Simulation summary

InO7ScSi2 in C2, #5, +2% (001) biaxial strain by GGA-PBEsol → longest distance from Sc to its first shell of neighbours 2.202 Å, strain normal to the (001) plane -2.157 %
InN2Sc in C2/m, #12, under uniaxial strain of +2.4% in the [001] direction by GGA-PBE → longest distance from Sc to its first shell of neighbours 2.355 Å, mean transverse strain -0.548 %
Al2GaN4Sc in Pm, #6, +0.8% (001) biaxial strain by GGA-PBE → longest distance from Sc to its first shell of neighbours 2.154 Å, strain normal to the (001) plane -0.626 %
YScGaN3 in Imm2 by GGA-PBEsol → longest distance from Sc to its first shell of neighbours 2.336 Å